Calculated properties

| Formula | Space group | Case | Functional | Electronic density of states near the Fermi level (within about 0.2 eV) [states/eV per atom] | Strain energy per atom [meV/atom] | Direction-averaged in-plane stress σ_ip (positive for tension) [GPa] |
|---|---|---|---|---|---|---|
| ZrTiNbN₃ | I4mm | +1% biaxial strain in the (001) plane | PBE | 0.450 | 4.043 | 5.997 |